Calculated properties

[r²SCAN+rVV10 shifted to the HSE06 gap] monoclinic C4H10Cl4NbS2 in P21: index of refraction along b at a wavelength of 589 nm = 1.75, 589 nm refractive index for polarization 19° off the c-axis = 1.80, n(589 nm) at 44° from the a axis = 1.87
[r2SCAN meta-GGA] monoclinic Sn2Cu2La in C2/m: absorption cross section per unit volume of a small sphere in water from 400 to 700 nm = 15 μm²/μm³, absorption cross section per unit volume of a small sphere in water from 700 to 1350 nm = 5.8 μm²/μm³
[r2SCAN meta-GGA] orthorhombic Zn3Pd4La2 in Cmce: reflectivity (450 nm) = 47 %, reflectivity (550 nm) = 50 %, reflectivity (633 nm) = 53 %, reflectivity (650 nm) = 54 %
[r²SCAN+rVV10] C15H10ClFO3S in P-1: E_hull = 278 meV/atom, cohesive energy = 5.15 eV atom⁻¹, density = 1.68 g/cm³